Calculations on HfCo2Ga (Fm-3m) with DFT (r2SCAN) yield a lowest optical phonon at the zone centre (negative if imaginary) of 189.9 cm⁻¹.